Relaxed structures from a DFT study of Mg at the Σ5 (310)[001] symmetric tilt grain boundary in fcc Rh

They can include metastable forms and reference structures, such as a clean host or a free molecule. Learned potentials proposed many of the starting structures, and made any amorphous part.

A periodic cell (MgRh151), relaxed in r2SCAN with the first 24 atoms held:
152
Lattice="7.6012 6.0093 0 -7.6012 6.0093 0 0 0 23.541" pbc="T T T"
Rh -1.9 2.79 0.584
Rh 1.9 2.79 0.584
Rh -1.9 8.799 0.584
Rh 1.9 8.799 0.584
Rh 0 0.885 0.99
Rh -3.801 6.894 0.99
Rh 0 6.894 0.99
Rh 3.801 6.894 0.99
Rh -5.701 5.105 1.767
Rh -1.9 5.105 1.767
Rh 1.9 5.105 1.767
Rh 5.701 5.105 1.767
Rh -1.9 2.1 21.774
Rh 1.9 2.1 21.774
Rh -1.9 8.109 21.774
Rh 1.9 8.109 21.774
Rh -3.8 3.89 22.551
Rh 0 3.889 22.551
Rh 3.8 3.89 22.551
Rh 0 9.899 22.551
Rh -5.701 5.795 22.957
Rh -1.9 5.795 22.957
Rh 1.9 5.794 22.957
Rh 5.701 5.795 22.957
Rh -3.799 3.3 2.264
Rh -0.001 3.3 2.264
Rh 3.801 3.3 2.267
Rh 0 9.309 2.268
Rh -1.899 1.504 2.863
Rh 1.902 1.504 2.852
Rh -1.899 7.513 2.854
Rh 1.901 7.512 2.851
Rh -3.801 5.699 3.481
Rh -0.001 5.699 3.482
Rh 3.801 5.699 3.482
Rh -0.002 11.708 3.482
Rh -1.901 3.896 4.108
Rh 1.901 3.896 4.106
Rh -1.901 9.899 4.113
Rh 1.899 9.905 4.106
Rh 0.006 2.102 4.69
Rh -3.801 8.107 4.688
Rh 0.001 8.107 4.689
Rh 3.795 8.111 4.69
Rh -5.702 6.312 5.263
Rh -1.901 6.321 5.266
Rh 1.9 6.311 5.263
Rh 5.701 6.323 5.252
Rh -3.801 4.51 5.884
Rh -0.001 4.511 5.884
Rh 3.801 4.504 5.89
Rh -0.004 10.513 5.89
Rh -1.903 2.707 6.51
Rh 1.885 2.693 6.489
Rh -1.903 8.714 6.531
Rh 1.912 8.702 6.488
Rh -0.003 0.907 7.083
Rh -3.8 6.918 7.086
Rh -0.008 6.918 7.087
Rh 3.797 6.916 7.083
Rh 5.698 5.126 7.635
Rh -5.707 5.123 7.661
Rh -1.902 5.112 7.662
Rh 1.9 5.123 7.662
Rh -3.813 3.313 8.29
Rh 0.006 3.314 8.29
Rh 3.787 3.307 8.292
Rh 0.009 9.319 8.293
Rh -5.68 7.523 8.918
Rh -1.904 7.49 8.916
Rh 1.871 7.524 8.918
Rh 5.697 7.5 8.919
Rh -3.812 5.709 9.51
Rh 0.005 5.708 9.511
Rh 3.787 5.755 9.485
Rh 0.008 11.765 9.486
Rh -1.904 3.9 9.998
Rh 1.928 3.91 10.003
Mg -1.903 9.932 10.003
Rh 1.868 9.92 10.003
Rh 0.004 2.131 10.781
Rh -3.812 8.079 10.823
Rh 0.009 8.077 10.819
Rh 3.795 8.139 10.78
Rh -5.715 6.219 11.195
Rh -1.904 6.21 11.186
Rh 1.909 6.218 11.196
Rh 5.698 6.234 11.182
Rh -1.904 3.22 12.355
Rh 1.886 3.226 12.358
Rh -1.903 9.222 12.363
Rh 1.908 9.235 12.357
Rh 3.799 5.113 12.75
Rh -0.012 11.121 12.748
Rh -3.803 5.122 12.763
Rh -0.009 5.122 12.763
Rh -5.71 6.913 13.541
Rh -1.905 6.907 13.541
Rh 1.901 6.913 13.541
Rh 5.696 6.911 13.543
Rh -0.007 2.707 14.043
Rh -3.811 8.716 14.032
Rh 0.004 8.716 14.031
Rh 3.8 8.716 14.043
Rh -1.904 4.503 14.628
Rh 1.896 4.505 14.626
Rh -1.904 10.509 14.625
Rh 1.896 10.514 14.625
Rh -0.006 0.306 15.253
Rh -3.805 6.319 15.253
Rh -0.002 6.319 15.253
Rh 3.801 6.316 15.253
Rh -1.901 2.114 15.887
Rh 1.899 2.114 15.882
Rh -1.902 8.124 15.88
Rh 1.9 8.122 15.883
Rh -3.803 3.909 16.459
Rh -0.002 3.91 16.46
Rh 3.797 3.909 16.457
Rh 0 9.918 16.457
Rh -5.704 5.7 17.035
Rh -1.904 5.701 17.034
Rh 1.897 5.7 17.035
Rh 5.698 5.699 17.035
Rh -0.002 1.5 17.657
Rh -3.803 7.511 17.655
Rh -0.002 7.511 17.656
Rh 3.798 7.51 17.657
Rh -1.901 3.31 18.28
Rh 1.899 3.311 18.28
Rh -1.901 9.319 18.278
Rh 1.899 9.32 18.281
Rh -3.803 5.102 18.857
Rh -0.003 5.102 18.857
Rh 3.798 5.101 18.857
Rh -0.003 11.11 18.857
Rh -5.704 6.897 19.431
Rh -1.904 6.897 19.43
Rh 1.896 6.897 19.431
Rh 5.697 6.897 19.43
Rh -0.001 2.692 20.059
Rh -3.802 8.701 20.06
Rh -0.002 8.702 20.06
Rh 3.798 8.702 20.059
Rh -5.701 4.508 20.689
Rh -1.9 4.508 20.688
Rh 1.9 4.508 20.689
Rh 5.701 4.508 20.688
Rh 0 0.294 21.273
Rh -3.801 6.304 21.275
Rh -0.001 6.304 21.274
Rh 3.8 6.303 21.274

A slab (MgRh151), relaxed in r2SCAN with the first 24 atoms held:
152
Lattice="7.6012 6.0093 0 -7.6012 6.0093 0 0 0 35.29" pbc="T T F"
Rh -1.902 2.07 15.888
Rh 1.899 2.069 15.888
Rh -1.902 8.079 15.888
Rh 1.899 8.079 15.888
Rh -3.802 3.863 16.633
Rh -0.002 3.863 16.633
Rh 3.799 3.863 16.633
Rh -0.002 9.872 16.633
Rh -5.702 5.768 17.058
Rh -1.902 5.768 17.058
Rh 1.899 5.768 17.058
Rh 5.699 5.768 17.058
Rh -1.902 2.848 18.229
Rh 1.899 2.848 18.229
Rh -1.902 8.857 18.229
Rh 1.899 8.857 18.229
Rh -0.002 0.94 18.611
Rh -3.802 6.949 18.611
Rh -0.002 6.949 18.611
Rh 3.799 6.949 18.611
Rh -5.702 5.164 19.42
Rh -1.902 5.164 19.42
Rh 1.899 5.164 19.42
Rh 5.699 5.164 19.42
Rh -1.906 3.292 6.493
Rh 1.895 3.292 6.493
Rh -1.906 9.302 6.493
Rh 1.895 9.302 6.493
Rh -3.805 5.058 7.041
Rh -0.005 5.058 7.041
Rh 3.796 5.058 7.041
Rh -0.005 11.067 7.041
Rh -5.705 6.871 7.571
Rh -1.905 6.871 7.571
Rh 1.896 6.871 7.571
Rh 5.697 6.871 7.571
Rh -0.005 2.653 8.117
Rh -3.806 8.662 8.117
Rh -0.005 8.662 8.117
Rh 3.795 8.662 8.117
Rh -1.905 4.494 8.757
Rh 1.895 4.495 8.757
Rh -1.906 10.504 8.757
Rh 1.895 10.504 8.757
Rh -0.004 0.303 9.363
Rh -3.804 6.312 9.363
Rh -0.004 6.312 9.363
Rh 3.797 6.312 9.363
Rh -1.904 2.078 9.945
Rh 1.897 2.078 9.945
Rh -1.904 8.087 9.945
Rh 1.897 8.087 9.945
Rh -3.804 3.883 10.554
Rh -0.004 3.882 10.554
Rh 3.797 3.883 10.554
Rh -0.004 9.892 10.554
Rh -5.704 5.675 11.14
Rh -1.903 5.675 11.14
Rh 1.897 5.675 11.14
Rh 5.698 5.675 11.14
Rh -0.003 1.472 11.76
Rh -3.804 7.482 11.76
Rh -0.003 7.482 11.76
Rh 3.798 7.482 11.76
Rh -1.902 3.265 12.36
Rh 1.898 3.264 12.36
Rh -1.903 9.274 12.36
Rh 1.898 9.274 12.36
Rh -3.803 5.068 12.95
Rh -0.003 5.069 12.95
Rh 3.798 5.068 12.95
Rh -0.003 11.078 12.95
Rh -5.704 6.869 13.542
Rh -1.904 6.869 13.542
Rh 1.897 6.869 13.542
Rh 5.698 6.869 13.542
Rh -0.003 2.662 14.161
Rh -3.803 8.672 14.161
Rh -0.003 8.672 14.161
Rh 3.798 8.672 14.161
Rh -1.902 4.474 14.778
Rh 1.899 4.473 14.779
Rh -1.902 10.483 14.778
Rh 1.899 10.483 14.778
Rh -0.001 0.261 15.371
Rh -3.802 6.271 15.371
Rh -0.001 6.271 15.371
Rh 3.799 6.27 15.371
Rh -3.802 3.356 19.916
Rh -0.001 3.357 19.915
Rh 3.799 3.354 19.917
Rh 0 9.363 19.917
Rh -1.902 1.559 20.495
Rh 1.898 1.558 20.496
Rh -1.902 7.571 20.496
Rh 1.9 7.568 20.496
Rh -3.802 5.758 21.125
Rh -0.004 5.758 21.125
Rh 3.8 5.755 21.128
Rh -0.005 11.765 21.127
Rh -1.904 3.951 21.746
Rh 1.897 3.951 21.747
Rh 1.897 9.96 21.747
Rh -1.904 9.958 21.765
Rh 0 2.152 22.332
Rh -3.804 8.16 22.333
Rh -0.002 8.16 22.332
Rh 3.796 8.161 22.332
Rh -5.699 6.363 22.919
Rh -1.903 6.36 22.923
Rh 1.894 6.363 22.92
Rh 5.698 6.362 22.923
Rh -3.803 4.565 23.524
Rh -0.003 4.566 23.525
Rh 3.79 4.568 23.534
Rh 0.005 10.579 23.532
Rh -1.903 2.758 24.142
Rh 1.903 2.754 24.149
Rh -1.903 8.77 24.139
Rh 1.891 8.764 24.149
Rh 0 0.968 24.727
Rh -3.796 6.973 24.738
Rh -0.013 6.973 24.738
Rh 3.794 6.978 24.727
Rh -5.704 5.173 25.325
Rh 1.898 5.173 25.325
Rh 5.697 5.168 25.339
Rh -1.904 5.18 25.35
Rh -3.801 3.4 25.92
Rh -0.007 3.4 25.92
Rh 3.798 3.389 25.929
Rh -0.005 9.4 25.928
Rh -1.904 1.552 26.516
Rh 1.9 1.576 26.527
Rh 1.891 7.585 26.527
Rh -1.905 7.59 26.557
Rh -3.79 5.748 27.173
Rh -0.023 5.75 27.175
Rh 3.794 5.74 27.162
Rh -0.003 11.749 27.163
Rh -1.905 3.92 27.663
Rh 1.871 3.965 27.711
Rh -1.903 9.954 27.711
Rh 1.92 9.973 27.711
Rh 0 2.131 28.237
Rh 3.792 8.141 28.238
Rh -3.831 8.17 28.257
Rh 0.021 8.172 28.257
Rh -5.694 6.381 28.784
Rh 1.886 6.382 28.784
Rh 5.696 6.382 28.791
Mg -1.907 6.318 29.017

A slab (MgRh152), relaxed in r2SCAN with the first 24 atoms held:
153
Lattice="7.6012 6.0093 0 -7.6012 6.0093 0 0 0 35.29" pbc="T T F"
Rh -1.902 2.07 15.888
Rh 1.899 2.069 15.888
Rh -1.902 8.079 15.888
Rh 1.899 8.079 15.888
Rh -3.802 3.863 16.633
Rh -0.002 3.863 16.633
Rh 3.799 3.863 16.633
Rh -0.002 9.872 16.633
Rh -5.702 5.768 17.058
Rh -1.902 5.768 17.058
Rh 1.899 5.768 17.058
Rh 5.699 5.768 17.058
Rh -1.902 2.848 18.229
Rh 1.899 2.848 18.229
Rh -1.902 8.857 18.229
Rh 1.899 8.857 18.229
Rh -0.002 0.94 18.611
Rh -3.802 6.949 18.611
Rh -0.002 6.949 18.611
Rh 3.799 6.949 18.611
Rh -5.702 5.164 19.42
Rh -1.902 5.164 19.42
Rh 1.899 5.164 19.42
Rh 5.699 5.164 19.42
Mg -0.005 1.39 5.733
Rh -1.906 3.302 6.464
Rh 1.895 3.303 6.464
Rh -1.908 9.291 6.491
Rh 1.897 9.291 6.49
Rh -3.801 5.052 7.04
Rh -0.005 5.066 7.044
Rh 3.792 5.053 7.04
Rh -0.006 11.049 7.04
Rh -5.687 6.861 7.559
Rh -1.908 6.871 7.572
Rh 1.899 6.871 7.574
Rh 5.677 6.861 7.558
Rh -0.005 2.682 8.142
Rh -0.005 8.646 8.123
Rh -3.816 8.662 8.11
Rh 3.805 8.662 8.111
Rh -1.909 4.497 8.764
Rh 1.9 4.498 8.764
Rh -1.909 10.504 8.754
Rh 1.898 10.503 8.753
Rh -0.004 0.304 9.353
Rh -3.8 6.313 9.369
Rh -0.004 6.302 9.363
Rh 3.791 6.313 9.37
Rh -1.903 8.087 9.947
Rh 1.896 8.087 9.947
Rh -1.902 2.077 9.951
Rh 1.895 2.078 9.95
Rh -0.004 9.893 10.549
Rh -3.802 3.88 10.555
Rh -0.004 3.885 10.562
Rh 3.794 3.879 10.555
Rh -5.704 5.676 11.136
Rh -1.9 5.675 11.146
Rh 1.894 5.675 11.147
Rh 5.698 5.675 11.137
Rh -0.004 1.472 11.758
Rh -3.803 7.481 11.762
Rh -0.003 7.487 11.764
Rh 3.797 7.481 11.762
Rh -1.903 3.266 12.367
Rh 1.899 3.265 12.367
Rh -1.903 9.275 12.36
Rh 1.898 9.275 12.36
Rh -0.003 11.076 12.949
Rh -3.806 5.068 12.95
Rh -0.003 5.069 12.956
Rh 3.8 5.068 12.951
Rh -5.706 6.868 13.543
Rh -1.903 6.867 13.54
Rh 1.896 6.867 13.54
Rh 5.699 6.869 13.542
Rh -0.003 2.662 14.162
Rh -3.802 8.671 14.161
Rh -0.003 8.673 14.164
Rh 3.796 8.671 14.161
Rh -1.901 4.473 14.779
Rh 1.898 4.473 14.779
Rh -1.902 10.483 14.779
Rh 1.899 10.483 14.779
Rh -0.002 0.261 15.371
Rh -3.802 6.27 15.371
Rh -0.001 6.272 15.374
Rh 3.8 6.27 15.371
Rh -3.802 3.355 19.917
Rh -0.001 3.355 19.917
Rh 3.8 3.355 19.917
Rh -0.001 9.364 19.918
Rh -1.902 1.558 20.497
Rh 1.899 1.559 20.497
Rh -1.902 7.568 20.497
Rh 1.898 7.568 20.497
Rh -3.803 5.757 21.127
Rh -0.003 5.757 21.127
Rh 3.798 5.757 21.127
Rh -0.003 11.766 21.127
Rh -1.904 3.952 21.748
Rh 1.897 3.952 21.748
Rh -1.904 9.961 21.748
Rh 1.897 9.961 21.748
Rh -0.003 2.15 22.333
Rh -3.804 8.159 22.333
Rh -0.003 8.159 22.333
Rh 3.798 8.159 22.333
Rh -5.703 6.359 22.925
Rh -1.903 6.359 22.925
Rh 1.898 6.359 22.925
Rh 5.699 6.359 22.925
Rh -3.804 4.565 23.526
Rh -0.003 4.565 23.526
Rh 3.797 4.565 23.526
Rh -0.003 10.574 23.526
Rh -1.903 2.757 24.146
Rh 1.897 2.757 24.146
Rh -1.903 8.766 24.146
Rh 1.897 8.766 24.146
Rh -0.004 0.966 24.731
Rh -3.805 6.975 24.731
Rh -0.004 6.975 24.731
Rh 3.796 6.975 24.731
Rh -5.705 5.17 25.34
Rh -1.904 5.17 25.34
Rh 1.897 5.17 25.34
Rh 5.697 5.17 25.34
Rh -3.805 3.395 25.921
Rh -0.004 3.395 25.921
Rh 3.796 3.395 25.921
Rh -0.004 9.404 25.921
Rh -1.906 1.577 26.528
Rh 1.895 1.577 26.528
Rh -1.906 7.586 26.528
Rh 1.895 7.586 26.528
Rh -3.806 5.745 27.167
Rh -0.006 5.745 27.167
Rh 3.795 5.745 27.167
Rh -0.006 11.754 27.167
Rh -1.905 3.954 27.713
Rh 1.896 3.954 27.713
Rh -1.905 9.963 27.713
Rh 1.896 9.963 27.713
Rh -0.005 2.141 28.244
Rh -3.806 8.15 28.244
Rh -0.005 8.15 28.244
Rh 3.796 8.15 28.244
Rh -5.706 6.385 28.792
Rh -1.905 6.385 28.792
Rh 1.895 6.385 28.792
Rh 5.696 6.385 28.792

A slab (MgRh151), relaxed in r2SCAN with the first 24 atoms held:
152
Lattice="7.6012 6.0093 0 -7.6012 6.0093 0 0 0 35.29" pbc="T T F"
Rh -1.902 2.07 15.888
Rh 1.899 2.069 15.888
Rh -1.902 8.079 15.888
Rh 1.899 8.079 15.888
Rh -3.802 3.863 16.633
Rh -0.002 3.863 16.633
Rh 3.799 3.863 16.633
Rh -0.002 9.872 16.633
Rh -5.702 5.768 17.058
Rh -1.902 5.768 17.058
Rh 1.899 5.768 17.058
Rh 5.699 5.768 17.058
Rh -1.902 2.848 18.229
Rh 1.899 2.848 18.229
Rh -1.902 8.857 18.229
Rh 1.899 8.857 18.229
Rh -0.002 0.94 18.611
Rh -3.802 6.949 18.611
Rh -0.002 6.949 18.611
Rh 3.799 6.949 18.611
Rh -5.702 5.164 19.42
Rh -1.902 5.164 19.42
Rh 1.899 5.164 19.42
Rh 5.699 5.164 19.42
Rh -1.905 3.294 6.493
Rh 1.895 3.294 6.493
Rh -1.905 9.303 6.493
Rh 1.895 9.303 6.493
Rh -3.805 5.059 7.041
Rh -0.005 5.059 7.041
Rh 3.796 5.059 7.041
Rh -0.005 11.068 7.041
Rh -5.705 6.872 7.572
Rh -1.904 6.872 7.572
Rh 1.896 6.872 7.572
Rh 5.697 6.872 7.572
Rh -0.005 2.654 8.118
Rh -3.806 8.663 8.118
Rh -0.005 8.663 8.118
Rh 3.795 8.663 8.118
Rh -1.905 4.496 8.757
Rh 1.895 4.496 8.757
Rh -1.905 10.505 8.757
Rh 1.895 10.505 8.757
Rh -0.004 0.304 9.364
Rh -3.804 6.313 9.364
Rh -0.004 6.314 9.364
Rh 3.797 6.313 9.364
Rh -1.904 2.079 9.945
Rh 1.897 2.079 9.945
Rh -1.904 8.088 9.945
Rh 1.897 8.088 9.945
Rh -3.804 3.884 10.554
Rh -0.004 3.884 10.554
Rh 3.797 3.884 10.554
Rh -0.004 9.893 10.554
Rh -5.704 5.676 11.14
Rh -1.903 5.676 11.14
Rh 1.897 5.676 11.14
Rh 5.698 5.676 11.14
Rh -0.003 1.473 11.761
Rh -3.804 7.483 11.761
Rh -0.003 7.482 11.761
Rh 3.798 7.483 11.761
Rh -1.902 3.265 12.36
Rh 1.898 3.265 12.36
Rh -1.902 9.275 12.36
Rh 1.898 9.275 12.36
Rh -3.803 5.069 12.95
Rh -0.003 5.069 12.95
Rh 3.798 5.069 12.95
Rh -0.003 11.079 12.95
Rh -5.704 6.87 13.543
Rh -1.904 6.87 13.542
Rh 1.897 6.869 13.542
Rh 5.698 6.869 13.542
Rh -0.003 2.663 14.161
Rh -3.803 8.672 14.161
Rh -0.003 8.672 14.161
Rh 3.798 8.672 14.161
Rh -1.902 4.474 14.778
Rh 1.899 4.474 14.779
Rh -1.902 10.483 14.778
Rh 1.899 10.483 14.778
Rh -0.001 0.262 15.371
Rh -3.802 6.271 15.371
Rh -0.001 6.271 15.371
Rh 3.799 6.271 15.371
Rh -3.802 3.356 19.915
Rh 0 3.357 19.913
Rh 3.8 3.357 19.918
Rh -0.002 9.367 19.914
Rh -1.901 1.558 20.496
Rh 1.901 1.561 20.497
Rh -1.903 7.57 20.497
Rh 1.898 7.567 20.496
Rh -3.804 5.759 21.125
Rh -0.005 5.757 21.126
Rh 3.797 5.757 21.138
Rh -0.002 11.767 21.126
Rh -1.903 3.953 21.745
Rh 1.897 9.962 21.746
Rh 1.897 3.953 21.751
Rh -1.905 9.962 21.751
Rh 0.003 2.155 22.326
Rh -3.804 8.16 22.34
Rh -0.009 8.165 22.327
Rh 3.797 8.162 22.328
Rh -5.7 6.362 22.926
Rh -1.907 6.362 22.926
Rh 1.888 6.364 22.928
Rh 5.707 6.365 22.928
Rh -3.804 4.569 23.524
Rh -0.003 4.563 23.526
Rh 3.797 4.569 23.524
Rh -0.003 10.573 23.527
Rh -1.905 2.762 24.138
Rh 1.898 8.772 24.138
Rh 1.905 2.756 24.157
Rh -1.914 8.764 24.157
Rh -0.005 0.973 24.71
Rh -0.003 6.982 24.711
Rh 3.795 6.976 24.729
Rh -3.806 6.982 24.76
Rh -5.697 5.178 25.339
Rh -1.913 5.178 25.339
Rh 1.896 5.168 25.336
Rh 5.697 5.168 25.336
Rh -3.804 3.385 25.914
Rh -0.007 3.395 25.916
Rh -0.003 9.404 25.916
Rh 3.795 3.38 25.961
Rh -1.908 1.572 26.511
Rh 1.897 7.58 26.511
Rh 1.905 1.577 26.564
Rh -1.918 7.587 26.565
Rh -0.021 5.772 27.128
Rh 0.006 11.78 27.128
Rh -3.806 5.738 27.18
Rh 3.796 5.727 27.177
Rh -1.915 3.942 27.706
Rh 1.837 3.994 27.698
Rh -1.849 10.002 27.698
Rh 1.904 9.952 27.706
Rh -0.01 2.142 28.239
Rh 3.795 8.143 28.233
Rh 0.001 8.152 28.238
Mg -3.809 8.253 28.529
Rh -5.755 6.318 28.805
Rh -1.858 6.322 28.808
Rh 1.876 6.408 28.791
Rh 5.715 6.408 28.792
